First-principles data

An O atom (of a hydroxyl; neighbours In at 2.20 Å (which has 5 O), In at 2.27 Å (6 O), In at 2.42 Å (6 O); H at 0.970 Å; 0.97 Å from the defect) at interstitial H (charge +1; as a hydroxyl; nearest metals In at 2.6 Å, In at 2.7 Å, In at 2.7 Å, Zn at 2.8 Å and Ga at 3.2 Å) in amorphous oxide with a metal composition of In:Ga:Zn = 2:1:1 was studied in r2SCAN with half a core hole (remark: such values missed their lab check; a learned potential made the glass), where its O K-edge XANES onset shift (same atom, with defect minus without) equals 2.34 eV and its shift in the center of gravity of the O K-edge absorption relative to the same atom without the defect equals 1.35 eV. a reaction intermediate on the gas-phase addition pathway from WO2Cl2 and BH3 to WH(O)(BH2O)Cl2 (singlet state, after bond formation but before bond cleavage) was studied in PW6B95-D3(BJ)//ωB97X-D3(BJ) (remark: not checked against measurements), where its 298 K enthalpy referenced to the isolated reactants equals -101.0 kJ/mol. V_O in amorphous In-Ga-Zn-O (In:Ga:Zn = 2:1:3 at. ratio) (EF at CBM, ½O2 as reference state, 162-atom structure no. 6) was studied in HISS (remark: a learned potential made the glass; not checked against measurements), where its E_f at the most stable site (q = +2) equals 2.55 eV and its E_f at the most stable site (q = 0) equals 2.82 eV. Within r2SCAN+rVV10, Cl-terminated Si0.5Ge0.5(100)-(2×1) (one Cl per dimer atom) after adsorption of 0.8 O atoms/nm² (1.23 nm² surface cell) (remark: a rebuilt layer, which a real surface needn't reach; one random arrangement of the alloy) is found to have a mean Bader charge before modification of surface Si bonded to 1 O of the added atoms of 0.52 e, a q_Si from Bader analysis, averaged over surface Si with 1 bonded added O, after modification of 1.42 e, an average bond length d_avg of unbroken back bonds to Ge and Si (pre-modification, surface Si that bonds to 1 added O) of 2.404 Å and a ⟨d⟩ after modification (intact back bonds to Ge and Si, surface Si with 1 added O) of 2.391 Å. Within r²SCAN, Co at the W position in tungsten disilicide (WSi2) in I4/mmm (remark: not checked against measurements; may not be converged with the cell's size; the lone guest isn't fully relaxed) is found to have a dissolution energy of Co with elemental bulk Co and W as reference states of 1.70 eV. the reaction Al(CH3CH(CH2)CH3)(dmap)* → Al(dmap)* + CH3CH(CH2)CH3* on Al-terminated θ-CuAl2(001) (dmap: 1-dimethylamino-2-propoxide) was studied in harmonic transition-state theory on r2SCAN+rVV10//rev-vdW-DF2 (remark: the same calculation in rev-vdW-DF2 missed its lab check on barriers), where its 200 °C forward rate constant, log10(k/s⁻¹) equals 6.4, its 300 °C forward rate constant, log10(k/s⁻¹) equals 7.5, its 400 °C forward rate constant, log10(k/s⁻¹) equals 8.3 and its log10 of the reverse rate coefficient in s⁻¹ per surface site at 300 °C, for unit coverages of the reacting species equals 9.6. Within optB88-vdW//rev-vdW-DF2, the reaction Co(tmeda)Cl2* + Si* → Co(tmeda)Cl* + SiCl* on Co/Si-terminated CoSi(100) (tmeda: tetramethylethylenediamine) (remark: the same calculation in rev-vdW-DF2 missed its lab check) is found to have a transition-state energy relative to the separately adsorbed reactants of 0.37 eV. the reaction Ru(EtCp)(dmpd)(g) + 22/3 H2(g) → Ru(s) + 16/3 C2H4(g) + 10/3 CH4(g) (dmpd: 2,4-dimethylpentadienyl) was studied in optB88-vdW//rev-vdW-DF2 (remark: this method missed its lab check, putting depositions too far uphill), where its electronic reaction energy ΔEr equals -1.74 eV, its reaction free energy at 200 °C with each gas at 1 bar equals -2.24 eV, its reaction free energy at 300 °C with each gas at 1 bar equals -2.52 eV and its reaction free energy at 400 °C with each gas at 1 bar equals -2.77 eV. Ir self-diffusion along the Σ5 (001) twist grain boundary in fcc Ir was studied in GGA-PBEsol (remark: the same calculation in r2SCAN missed its lab check; may depend on the cell's width), where its Ir self-interstitial migration energy along [310] equals 0.90 eV and its Ir self-interstitial migration energy along [-130] equals 0.90 eV. gaseous AlOBr⁻ (doublet, anion of: bromooxoaluminium) was studied in ωB97X-D3(BJ), where its zero-point vibrational energy equals 0.091 eV. Within RPBE//r2SCAN+rVV10, the reaction O-H* + SiH3(NMe2) → O-SiH3* + HNMe2 (first ligand exchange) on amorphous SiO2 with 4.1×10¹⁴ OH/cm² (1.45 nm² surface cell) (remark: r2SCAN+rVV10 missed its lab check on barriers; a lower path may exist; one patch of a glass that a learned potential made) is found to have an activation energy with respect to the adsorbed reactant of 0.30 eV, a saddle-point energy relative to the separated reactants of 0.09 eV, an activation energy of the reverse reaction starting from the adsorbed products of 0.50 eV and an Ea,overall incl. desorption (largest energy increase from any state to a later one) of 0.34 eV. a double selenium vacancy on adjacent sites of one atomic plane in suspended monolayer 2H-MoSe2 was studied in HSE, where its charge state with the lowest formation energy at midgap EF equals 0.00 e, its maximum stable charge state equals 0.00 e and its lowest accessible stable charge state q equals -1 e.